Calculated properties

Q: What does r2SCAN give for Hf15Re9Ir8 in F-43m?
A: The magnetic moment per atom is 0.0 μ_B/atom.

Q: What does r2SCAN give for BaSrLa2Mg2As2O12 in P42/nnm?
A: The magnetic moment per atom is 0.0 μ_B/atom.

Q: What does r2SCAN give for Sc3Ti3C5 in Cm (remark: the magnetic order is undecided)?
A: The magnetic moment per atom is 0.1 μ_B/atom.

Task: estimate the r2SCAN result for trigonal Cu2NiGe in P-3m1 (remark: the magnetic order is undecided).
Answer: magnetic moment per atom 0.1 μ_B/atom

Q: What does r2SCAN give for tetragonal BiScO4 in I4_1/a?
A: The magnetic moment per atom is 0.0 μ_B/atom.

Task: estimate the r2SCAN result for monoclinic Ca8Ge11OsO32 in C2/m (remark: the magnetic order is undecided).
Answer: magnetic moment per atom 0.0 μ_B/atom

Task: estimate the r²SCAN+rVV10 result for As2Te3 in Pnma.
Answer: magnetic moment per atom 0.0 μ_B/atom

Task: estimate the r2SCAN result for monoclinic Na3Mg2NbO6 in C2/m.
Answer: magnetic moment per atom 0.0 μ_B/atom

Q: What does r2SCAN give for trigonal Rb7Bi6ScHf2O18 in P-31m?
A: The magnetic moment per atom is 0.0 μ_B/atom.

Task: estimate the r2SCAN result for monoclinic TiO(OH)2 in P2_1/c.
Answer: magnetic moment per atom 0.0 μ_B/atom

Q: What does HSE06+D3 give for NiPt17S36 in P-1?
A: The magnetic moment per atom is 0.0 μ_B/atom.

Task: estimate the r²SCAN+rVV10 result for tetragonal ZnI2 in I4_1/acd.
Answer: magnetic moment per atom 0.0 μ_B/atom

Q: What does r²SCAN+U give for monoclinic Ti24Ta2O53 in C2?
A: The magnetic moment per atom is 0.0 μ_B/atom.

Q: What does r2SCAN give for tetragonal BaLa2Sc2Si2S in P4/nmm (remark: the magnetic order is undecided)?
A: The magnetic moment per atom is 0.2 μ_B/atom.

Task: estimate the r2SCAN result for triclinic MoP2S in P-1.
Answer: magnetic moment per atom 0.0 μ_B/atom

Q: What does HSE06 give for monoclinic In8Ga16AsN23 in Pm?
A: The magnetic moment per atom is 0.0 μ_B/atom.

Task: estimate the r2SCAN result for tetragonal CaCrO4 in I4_1/amd.
Answer: magnetic moment per atom 0.0 μ_B/atom

Task: estimate the r²SCAN+rVV10 result for orthorhombic ordered CsTaTe1.5S1.5 in P222_1.
Answer: magnetic moment per atom 0.0 μ_B/atom

Task: estimate the r²SCAN+rVV10 result for orthorhombic WONF in Pnma.
Answer: magnetic moment per atom 0.0 μ_B/atom

Task: estimate the r2SCAN result for orthorhombic Tm2YCo in Pnma (remark: 4f moments left out; the magnetic order is undecided).
Answer: magnetic moment per atom 0.0 μ_B/atom

Q: What does r2SCAN give for orthorhombic Ag2BeSiO4 in Pca2_1?
A: The magnetic moment per atom is 0.0 μ_B/atom.

Task: estimate the r2SCAN result for tetragonal ordered PdIn0.5Ga0.5 in P4/mmm.
Answer: magnetic moment per atom 0.0 μ_B/atom

Task: estimate the r2SCAN result for monoclinic La4Nd2O9 in C2/m (remark: 4f moments left out).
Answer: magnetic moment per atom 0.0 μ_B/atom

Q: What does r²SCAN+U give for PtTi5O12 in P-421m?
A: The magnetic moment per atom is 0.0 μ_B/atom.

Task: estimate the PBEsol result for A15 Mo3Sn.
Answer: magnetic moment per atom 0.0 μ_B/atom

Task: estimate the r2SCAN result for Th7UCo4Si10 in Amm2 (remark: the magnetic order is undecided).
Answer: magnetic moment per atom 0.1 μ_B/atom

Task: estimate the r2SCAN result for cubic Ti(CO3)2 in Pa-3.
Answer: magnetic moment per atom 0.0 μ_B/atom

Q: What does r2SCAN give for TaS2Cl2 in P-1?
A: The magnetic moment per atom is 0.0 μ_B/atom.

Q: What does LDA give for tetragonal ScCu2Si2 in I4/mmm?
A: The magnetic moment per atom is 0.0 μ_B/atom.

Task: estimate the HSE06 result for trigonal SrCu2GeS4 in P3_121.
Answer: magnetic moment per atom 0.0 μ_B/atom

Q: What does r²SCAN+U give for cubic Cu2NiTi3O8 in P4_332 (remark: the magnetic order is undecided)?
A: The magnetic moment per atom is 0.1 μ_B/atom.

Q: What does HSEsol give for Sc17InTe9S18 in Imm2?
A: The magnetic moment per atom is 0.0 μ_B/atom.